Compound; Space group; Case; Functional; Remark; Result
AsCaMg2N; C2/m, no. 12; -; PBE; doubtful; "average high-frequency dielectric constant 7.217; mean long-wavelength refractive index 2.687"
GeInO7SiY; P1, no. 1; -; PBEsol; doubtful: it includes the strain energy of another functional's geometry; formation energy referenced to the C2 phases of YInSi2O7 and YInGe2O7 6.436 meV per atom
SrCo2As2; I4/mmm; (101) surface, 11.3 Å film; PBE; -; magnetic moment per atom 0.00 μ_B/atom
AlGaN2; Cm, no. 8; (010) surface plane, 7.9 Å thick film; revPBE+D3; -; ionization potential 5.53 eV
C4Si3Ta; P3m1, no. 156; (11-20) surface plane, 6.3 Å thick film; PBEsol; -; electron affinity 4.22 eV
EuF2; Fm-3m; (111) surface, 6.6 Å film; PBEsol; -; electron affinity 1.81 eV
PtNiSi2; Pmn21; (100) surface, 6.9 Å film; LDA; -; "mean distance to the closest neighbouring atom 2.287 Å; slab thickness between the outermost nuclei 5.226 Å; minimum distance between any two atoms 2.211 Å"
C5GeSi6; Pmm2, no. 25; neutral Ge self-interstitial (Ge(i)), simulation box of 48 atoms; r2SCAN; -; density of electronic states g(E) within roughly 0.4 eV on either side of the Fermi level 0.084 states/eV per atom
CdLi4P2; R-3m, no. 166; (11-20) surface plane, 10.9 Å thick film; r2SCAN; -; calculated minimum vertical band gap 1.179 eV
InGaAl2As2Sb2; Pm; S substituting for Sb (next to 2 Al, 1 Ga and 1 In), under +1.2% of biaxial strain in the (001) plane (on the ordered crystal's own axes), 12.5% S; BLYP; -; calculated E_gap (HOMO-LUMO) 0.000 eV
3R-MoSSe; R3m; sheet, 2 layers; optB86b-vdW; -; directionally averaged hole effective mass (harmonic mean) 1.028 mₑ
V; Im-3m, no. 229; -; PBE; -; "density of electronic states g(E) within roughly 0.2 eV on either side of the Fermi level 1.714 states/eV per atom; mean magnitude of the group velocity on the Fermi surface 4.074 10⁵ m/s"
Ge4Si; C2/m; -; LDA; -; atomic volume 21.7 Å3/atom
O6SnSr2Ti; P4/mmm, no. 123; -; rSCAN; doubtful; directionally averaged hole effective mass (harmonic mean) 1.164 mₑ
Al2AsP; R-3m, no. 166; -; MACE-MPA-0 (machine-learned potential); -; "shear modulus (VRH average) 43.21 GPa; Hill-averaged Young's modulus 112.3 GPa; C11 150.0 GPa; C12 64.31 GPa; C13 68.01 GPa; C33 140.3 GPa"
ScGe; Cmcm; (010) surface, 10.1 Å film; LDA; -; density of electronic states g(E) within roughly 0.2 eV on either side of the Fermi level 0.612 states/eV per atom